cyclo[CH(O)CHCHCHCHCH]* + O* → cyclo[CCHCH(O)CHCHCH]* + OH* on Ir(111) by non-spin-polarized r2SCAN+rVV10//rev-vdW-DF2 (remark: the same calculation in rev-vdW-DF2 missed its lab check; these minima needn't be the lowest) -> activation barrier of the forward step, referenced to the local minimum just before the saddle point 1.747 eV, reverse barrier from the local minimum just after the transition state 0.885 eV
H-elimination step cyclo[C(CH)CHCHCHCH]* → cyclo[C(C)CHCHCHCH]* + H* on an Rh(211) slab by non-spin-polarized r2SCAN+rVV10//rev-vdW-DF2 (remark: the same calculation in rev-vdW-DF2 missed its lab check; these minima needn't be the lowest) -> activation barrier of the forward step, referenced to the local minimum just before the saddle point 0.207 eV, reverse barrier from the local minimum just after the transition state 0.576 eV
dissociation of adsorbed CHC into adsorbed C2 and H on Cu(111) by non-spin-polarized r2SCAN+rVV10//rev-vdW-DF2 in VASP (remark: the same calculation in rev-vdW-DF2 missed its lab check; these minima needn't be the lowest) -> activation barrier of the forward step, referenced to the local minimum just before the saddle point 1.386 eV, reverse barrier from the local minimum just after the transition state 0.843 eV
reaction SiHI2* → SiI2* + H* on CsCl-type RuSi(110) by non-spin-polarized r2SCAN+rVV10//rev-vdW-DF2 in VASP (remark: the same calculation in rev-vdW-DF2 missed its lab check; these minima needn't be the lowest) -> activation barrier of the forward step, referenced to the local minimum just before the saddle point 0.524 eV, reverse barrier from the local minimum just after the transition state 0.232 eV
SiClCH3* → SiCH3* + Cl* reaction on NiSi(111) by non-spin-polarized r2SCAN+rVV10//rev-vdW-DF2 in VASP (remark: the same calculation in rev-vdW-DF2 missed its lab check; these minima needn't be the lowest) -> activation barrier of the forward step, referenced to the local minimum just before the saddle point 0.002 eV, reverse barrier from the local minimum just after the transition state 0.998 eV
reaction CH3CH2CH3* → CH3CH2CH2* + H* on β-Mo2N(001) by non-spin-polarized r2SCAN+rVV10//rev-vdW-DF2 (remark: the same calculation in rev-vdW-DF2 missed its lab check; these minima needn't be the lowest) -> activation barrier of the forward step, referenced to the local minimum just before the saddle point 0.766 eV, reverse barrier from the local minimum just after the transition state 0.767 eV
reaction NH* → H* + N* on Al3Ta(110) by non-spin-polarized r2SCAN+rVV10//rev-vdW-DF2 (remark: the same calculation in rev-vdW-DF2 missed its lab check; these minima needn't be the lowest) -> activation barrier of the forward step, referenced to the local minimum just before the saddle point 1.823 eV, reverse barrier from the local minimum just after the transition state 0.904 eV
reaction Sc(CH3CH(CH2)CH3)I2* → Sc(CH3C(CH2)CH3)I2* + H* on Al3Sc(111) by non-spin-polarized r2SCAN+rVV10//rev-vdW-DF2 in VASP (remark: the same calculation in rev-vdW-DF2 missed its lab check; these minima needn't be the lowest) -> activation barrier of the forward step, referenced to the local minimum just before the saddle point 0.414 eV, reverse barrier from the local minimum just after the transition state 0.404 eV
reaction CH2N(CH2)CHCH* → CH2NCH2* + C2H2* on δ-Ni2Si(100) by non-spin-polarized r2SCAN+rVV10//rev-vdW-DF2 in VASP (remark: the same calculation in rev-vdW-DF2 missed its lab check; these minima needn't be the lowest) -> activation barrier of the forward step, referenced to the local minimum just before the saddle point 1.053 eV, reverse barrier from the local minimum just after the transition state 0.994 eV
splitting of surface-bound HF into adsorbed fluorine and hydrogen atoms on Mo(111) by non-spin-polarized r2SCAN+rVV10//rev-vdW-DF2 in VASP (remark: the same calculation in rev-vdW-DF2 missed its lab check; these minima needn't be the lowest) -> activation barrier of the forward step, referenced to the local minimum just before the saddle point 0.113 eV, reverse barrier from the local minimum just after the transition state 1.584 eV
the reaction TiBr2* + H* → TiBr* + HBr* on C49-TiSi2(021) by non-spin-polarized r2SCAN+rVV10//rev-vdW-DF2 (remark: the same calculation in rev-vdW-DF2 missed its lab check; these minima needn't be the lowest) -> activation barrier of the forward step, referenced to the local minimum just before the saddle point 1.196 eV, reverse barrier from the local minimum just after the transition state 0.057 eV
reaction Ti(Cp)* → Ti(cyclo[CCHCHCHCH])* + H* on γ-TiAl(110) by non-spin-polarized r2SCAN+rVV10//rev-vdW-DF2 in VASP (remark: the same calculation in rev-vdW-DF2 missed its lab check; these minima needn't be the lowest) -> activation barrier of the forward step, referenced to the local minimum just before the saddle point 1.754 eV, reverse barrier from the local minimum just after the transition state 0.676 eV
reaction AlH2(acac)* → AlH(acac)* + H* on Ru(0001), acac: acetylacetonate by non-spin-polarized r2SCAN+rVV10//rev-vdW-DF2 in VASP (remark: the same calculation in rev-vdW-DF2 missed its lab check; these minima needn't be the lowest) -> activation barrier of the forward step, referenced to the local minimum just before the saddle point 0.071 eV, reverse barrier from the local minimum just after the transition state 0.028 eV
the reaction SiH3F* → SiH2F* + H* on NbSi2(10-12) by non-spin-polarized r2SCAN+rVV10//rev-vdW-DF2 (remark: the same calculation in rev-vdW-DF2 missed its lab check; these minima needn't be the lowest) -> activation barrier of the forward step, referenced to the local minimum just before the saddle point 0.061 eV, reverse barrier from the local minimum just after the transition state 0.312 eV